DFT results

compound; system; theory; remark; 1 - p (0 for a specular surface); resistivity increase due to surface scattering times film thickness, per surface, for thick films, averaged over the direction of current flow [μΩ cm nm]; (ρ − ρ_bulk)·d per surface of a thick film, current parallel to [001] [μΩ cm nm]; (ρ − ρ_bulk)·d per surface of a thick film, current parallel to [1-10] [μΩ cm nm]
RuAl(110) substrate with the CsCl-type structure and a thin melt-quenched Al2O3 coating; 50 atoms/nm² layer, averaged over 2 samples, 101 Å² surface cell; r²SCAN + Boltzmann transport; "this method missed its lab check on pure metals; a learned potential made the layer"; 0.657; 7.16; 3.46; 10.87